compound & symmetry & functional & free-ion μ_eff of the f ion at room temperature [μ_B] \\
\hline
Eu2MoO6 & C2/c, No. 15 & the free ion's multiplets & 3.1 \\